DFT results

Compound; Space group; Functional; DOS at EF [per eV per atom]
Cu2ThGe2; I4/mmm; r2SCAN; 0.31
In2AuPd2; P4/mbm; r2SCAN; 0.34
Ga4Ni2Ti3; C2/m; r2SCAN; 0.49
V2Ta2TiB6; Cmmm; r2SCAN; 0.24
LaAu3Zn2; Cmcm; r2SCAN; 0.37
Ni5CaAs3; Cmcm; r2SCAN; 0.48
Sc3CoGa2; Pnma; r2SCAN; 0.50
InCo2Sc2; Cmmm; r2SCAN; 0.41
TbRu4P12; Im-3; r2SCAN; 0.24
RuMoV3; C2/m; r2SCAN; 0.55
Ru2CeCP; Cmcm; r2SCAN; 0.42
Sr2Pd5Ag5; Pmmm; r2SCAN; 0.25
NiAsP; P213; r2SCAN; 0.14
PuKTeCl2; Cmcm; r2SCAN+rVV10; 0.074
Sc3PdZn8; R3m; r2SCAN; 0.50
InPtY4; F-43m; r2SCAN; 0.88
FeNb4Si3; I4/mcm; r2SCAN; 0.36
SnPd2Mg2; Immm; r2SCAN; 0.37
ZnLa4Ca; P4/mmm; r2SCAN; 1.11
Sn8Au3Ba3; C2/m; r2SCAN; 0.30
AgCu5; Cmmm; r2SCAN; 0.30
GaPt8Sr3; R3m; r2SCAN; 0.36
IrGe; Pnma; r2SCAN; 0.51
Ga3MgY4; P4/mmm; r2SCAN; 0.56
GaTi6Ge; P-6m2; r2SCAN; 0.56
VCu4Zn5; P4/mmm; r2SCAN; 0.28
AgCu2Ca2; C2/c; r2SCAN; 0.39
Bi4MgP8O28; P1; r2SCAN; 0.21
YPt5Si2; Immm; r2SCAN; 0.38
AgBa2N; Cmcm; r2SCAN+rVV10; 0.063
ZrFe4Zn8; I4/mmm; r2SCAN; 0.61
SrTaIr2Al; I-4m2; r2SCAN; 0.67